Q: What does PET-OMat-S (machine-learned potential) give for NbVCN (P-6m2)?
A: The bulk elastic modulus is 275 GPa.

Task: estimate the r²SCAN result for CuScO2 (C2/m).
Answer: bulk elastic modulus 149 GPa

Q: What does PET-OMat-S (machine-learned potential) give for Ge5S2Te3 (Cm)?
A: The bulk elastic modulus is 31 GPa.

Q: What does PET-MAD-S 1.6 (machine-learned potential) give for BaLiCuSi (R3m)?
A: The bulk elastic modulus is 41 GPa.

Q: What does MACE-MPA-0 (machine-learned potential) give for Sr2HfZrP4 (P2/m)?
A: The bulk elastic modulus is 80 GPa.

Task: estimate the PBEsol+SOC result for MgPtCuGa (F-43m).
Answer: bulk elastic modulus 135 GPa

Task: estimate the MACE-MPA-0 (machine-learned potential) result for ScAsO4 (Cmmm).
Answer: bulk elastic modulus 169 GPa

Task: estimate the r²SCAN result for InAlPAs (P-4m2).
Answer: bulk elastic modulus 73 GPa

Task: estimate the GGA-PBEsol result for SrMgTaPt2 (I-4m2).
Answer: bulk elastic modulus 109 GPa

Task: estimate the MACE-MPA-0 (machine-learned potential) result for GaAl2B2As5 (R3m).
Answer: bulk elastic modulus 73 GPa

Q: What does GGA-PBEsol give for WPtNi (I4mm)?
A: The bulk elastic modulus is 281 GPa.

Task: estimate the HSE result for HfTaNbCu (F-43m).
Answer: bulk elastic modulus 157 GPa

Q: What does HSE give for LiMgIrSn (F-43m)?
A: The bulk elastic modulus is 114 GPa.

Q: What does r²SCAN give for Cd4Se3O (Cm)?
A: The bulk elastic modulus is 48 GPa.

Q: What does MACE-MPA-0 (machine-learned potential) give for Ba2RuAgC (P4/mmm)?
A: The bulk elastic modulus is 45 GPa.

Task: estimate the HISS result for Cd6HfO8 (Fm-3m).
Answer: bulk elastic modulus 137 GPa

Task: estimate the HSE result for Hf4CuGa (I422).
Answer: bulk elastic modulus 119 GPa

Task: estimate the PET-OMat-S+D3(BJ) (machine-learned potential) result for NaLiCu2S2 (Imm2).
Answer: bulk elastic modulus 61 GPa

Task: estimate the PET-OMat-S (machine-learned potential) result for TiMoPt6 (P4/mmm).
Answer: bulk elastic modulus 233 GPa

Q: What does PET-MAD-S 1.6 (machine-learned potential) give for CsRbV2P4 (F-43m)?
A: The bulk elastic modulus is 48 GPa.

Q: What does SevenNet-l3i5 (machine-learned potential) give for ScIn3O6 (P-6m2)?
A: The bulk elastic modulus is 144 GPa.

Task: estimate the MACE-MPA-0 (machine-learned potential) result for MoNb2CN2 (I4/mmm).
Answer: bulk elastic modulus 271 GPa

Q: What does GGA-PBEsol give for MgCuInS3 (Cm)?
A: The bulk elastic modulus is 68 GPa.

Task: estimate the GGA-PBEsol result for TaPd5 (Cmmm).
Answer: bulk elastic modulus 217 GPa